## hydroxylated (101) surface of α-cristobalite SiO2, 4.9 OH nm⁻², all single silanols, reaction O-InEt2* + O3 → O-InEt(OOOEt)* (oxidant's insertion; following O-H* + InEt3 → O-InEt2* + C2H6; the grafted In is bonded to one O and one OH of the surface), 1.63 nm² cell
ωB97M-V//r2SCAN+rVV10 results
remark: not checked against measurements; its electronic state is in doubt; one determinant describes ozone poorly
TS energy vs. separated reactants: -0.71 eV
reverse activation barrier Ea(rev): 2.66 eV